Task: estimate the ωB97M-V//r²SCAN+rVV10 result for the etch reaction InF3(s) + 3 HBr(g) → InBr3(g) + 3 HF(g) of bulk InF3 (R-3c) (remark: only r2SCAN+rVV10 has a lab check's verdict).
Answer: overall reaction energy per atom removed 0.95 eV

Task: estimate the r²SCAN+rVV10 result for wurtzite GaN with Mg on 16.7% of the cation sites and Zr on 16.7% of the cation sites (stress-free, one quasi-random Ga32Mg8Zr8N48 cell) (remark: not checked against measurements).
Answer: electromechanical coupling kt² 10.3 %

Task: estimate the transition-state theory on r²SCAN+rVV10 result for aniline adsorbed on bare Ir(111) surface (surface cell area 1.02 nm²).
Answer: Arrhenius activation energy of molecular desorption (250 °C) 2.88 eV, log10 of the prefactor of molecular desorption in s⁻¹ (250 °C) 20.6, log10 of the rate constant of molecular desorption in s⁻¹ (150 °C) -13.8, log10 of the rate constant of molecular desorption in s⁻¹ (250 °C) -7.2, log10 of the rate constant of molecular desorption in s⁻¹ (350 °C) -2.8 and log10 of the rate constant of molecular desorption in s⁻¹ (450 °C) 0.4

Q: What does r²SCAN+rVV10 give for trisilylamine adsorbed on Si(100)-(2×1), with one Cl on each dimer atom (not dissociated, surface concentration 0.85E14 cm-2) (remark: not checked against measurements)?
A: The adsorption energy (negative if bound) is -0.33 eV.